WC predicts that cubic Sc4GeTe3 (Pm-3m) (+2% biaxial strain in the (001) plane) has a DOS within ~0.2 eV of EF of 0.479 states/eV per atom, a strain energy per atom of 10.49 meV/atom and a mean in-plane stress (negative in compression) of 3.293 GPa.

PBEsol gives CoCuAl (Imma) a DOS within ~0.2 eV of EF of 0.628 states/eV per atom, a spin polarization near the Fermi level of -31.41 % and a maximum local spin moment of 0.935 μB.

r2SCAN gives tetragonal SrPd2CdAl (I-4m2) (on the lattice of SrPd2GaAl) a DOS within ~0.2 eV of EF of 0.412 states/eV per atom, a G_Hill of 21.96 GPa, a modulus of elasticity (Hill average) of 61.50 GPa, an elastic tensor component C11 of 124.5 GPa, an elastic tensor component C12 of 74.19 GPa and an elastic tensor component C13 of 102.9 GPa.

r2SCAN predicts that hexagonal Zr2PbP (P6_3/mmc) (-0.5% biaxial strain in the (10-10) plane) (remark: doubtful: the average over energy may be far from the value at the Fermi level itself, and can even change the other way) has a DOS within ~0.2 eV of EF of 0.725 states/eV per atom.

r2SCAN+rVV10 predicts that monoclinic Ti6Si2BC (C2/m) (+2% biaxial strain in the (001) plane) has a DOS within ~0.2 eV of EF of 0.631 states/eV per atom.

LDA gives cubic Ca8Pd (Fm-3m) (remark: doubtful) a DOS within ~0.2 eV of EF of 0.922 states/eV per atom, a Poisson's ratio (Voigt–Reuss–Hill average) of 0.306, a polycrystalline longitudinal elastic wave velocity vl of 4.297 km/s, a polycrystalline transverse sound velocity of 2.271 km/s and a Debye temperature ΘD from the average sound velocity of 231.0 K.

r2SCAN predicts that hexagonal FeMg6Ge2 (P-62m) (-4.5% biaxial strain in the (11-20) plane) has a DOS within ~0.2 eV of EF of 0.351 states/eV per atom, a spin polarization near the Fermi level of -13.21 %, a maximum local spin moment of 2.647 μB and a mean in-plane stress (negative in compression) of -6.773 GPa.

OFR2 predicts that orthorhombic TiVCr (Imma) (on the lattice of TiTaCr) has a DOS within ~0.2 eV of EF of 1.222 states/eV per atom.

r2SCAN predicts that tetragonal Ti5W4Al (P4/mmm) has a DOS within ~0.2 eV of EF of 1.173 states/eV per atom.

PBEsol gives hexagonal NdAuAl (P-62m) (on the lattice of NdCuAl) (remark: doubtful) a DOS within ~0.2 eV of EF of 1.860 states/eV per atom.

OFR2 predicts that NiAs-type TiTe (P6_3/mmc) has a DOS within ~0.2 eV of EF of 0.704 states/eV per atom and a Fermi velocity averaged over the Fermi surface of 2.093 10⁵ m/s.

AM05 gives monoclinic Au3Ag4In2 (C2/m) a DOS within ~0.2 eV of EF of 0.302 states/eV per atom.